* InGa3As2Sb2 [C2], neutral In vacancy, 32-atom cell, from the pure elements: r²SCAN+SOC (remark: doubtful: it includes the strain energy of another functional's geometry) defect formation enthalpy ΔH$_{f}$ 2.8 eV
* Al$_{7}$P$_{4}$As$_{3}$ [Cm, monoclinic], neutral point defect As$_{Al}$ (site 2 of 7), 42-atom cell, from the pure elements: HSE06 hybrid DFT defect formation enthalpy ΔH$_{f}$ 3.0 eV